Simulation summary

Gd1 Rb1 Te4 (P4/nbm, No. 125), (100) facet, 2 Te termination above RbGd
functional: r2SCAN+rVV10
surface energy σ: 0.52 J/m²

Mg7 Ni1 O8 (P4/mmm, No. 123), V(Mg) migration, ion charge: 2, path: the easiest
functional: r2SCAN+U on a learned potential's paths
migration energy barrier: 2.15 eV

Cu2 O1 (Imma, No. 74), (100) facet, half a layer of Cu termination above CuO
functional: DFT (r2SCAN)
average surface energy of the two slab faces: 0.48 J/m²
mean surface stress (fxx + fyy)/2 (tension positive): -1.0 N/m

B3 BeS, Cl(S) center, optimal growth conditions for forming the defect
functional: r2SCAN with HSE06 band edges
E_form (EF at midgap): 0.59 eV

LiNbO3-type ZnTiO3, F(O) center
functional: hybrid DFT (HSE06)
remark: further charges may be stable
(0/1+) defect level above the top of the valence band: 3.65 eV
(0/1+) defect level below the bottom of the conduction band: 0.92 eV

Ge1 Pt3 (C2/m, No. 12), (11-1) facet, Pt termination above PtGe
functional: DFT (r2SCAN)
surface energy σ: 1.44 J/m²

Al9 Co2 Sr1 (P6/mmm, No. 191), (0001) facet, SrCo2Al3 termination above 6 Al
functional: DFT (r2SCAN)
E_vac − EF: 4.05 eV

Sc0.733Np0.267N (Fm-3m, No. 225), substitutionally disordered alloy
functional: DFT (r2SCAN)
formation energy from the elements: -1.96 eV per atom

Cu1 Hf4 P1 (P4/mcc, No. 124), (101) facet, 2 Hf termination above CuP
functional: DFT (r2SCAN)
surface relaxation Δz of the outer Hf atoms (relative to the slab center, outward positive): -0.17 angstrom

Al0.625Mo0.375N (P63mc), random alloy
functional: DFT (r2SCAN)
mean atomic volume: 11.2 Å³ per atom

epsilon-Au3In, (001) facet, 2 Au termination above AuIn
functional: DFT (r2SCAN)
E_vac − EF: 4.90 eV

F10 In3 Tl1 (Pmma, No. 51), In_Tl + Tl_In antisite pair, charge: 0
functional: DFT (r2SCAN)
total energy change on exchanging the positions of two nearby atoms: 3.73 eV

α-SrCN2 (Pnma, No. 62), Na(Sr) center, optimal growth conditions for forming the defect
functional: r2SCAN with HSE06 band edges
remark: further charges may be stable
E_form at the VBM (q = 0): 2.34 eV
E_form at the VBM (q = -1): 3.61 eV

As7 In8 P1 (F-43m, No. 216), As(i) center
functional: hybrid DFT (HSE06)
(2+/3+) defect level above the top of the valence band: 0.09 eV
(2+/3+) defect level below the bottom of the conduction band: 0.44 eV
(1+/2+) defect level above the top of the valence band: 0.21 eV
(1+/2+) defect level below the bottom of the conduction band: 0.32 eV
(0/1+) defect level above the top of the valence band: 0.49 eV
(0/1+) defect level below the bottom of the conduction band: 0.04 eV

Mg1 P2 (P4_32_12, No. 96), Ge(P) center, Wyckoff 8b, (x, y, z) = (0.2, 0.72, 0.44)
functional: r2SCAN with HSE06 band edges
zero-phonon transition energy for hole capture by the q = -1 defect: 1.18 eV
Franck–Condon relaxation energy on hole trapping by the -1 charge state: 0.22 eV
mean phonon energy ħω for hole capture at q = -1: 31 meV
lower bound on the Huang–Rhys factor S for hole capture in charge state -1: 7.2
classical hole capture barrier (q = -1): 1.04 eV
PL peak position for radiative hole capture by the -1 charge state: 0.96 eV

α-SnO, F(O)-F(O)
functional: hybrid DFT (HSE06)
remark: shallow levels aren't counted
charge state with the lowest formation energy at every EF in the gap: 2 e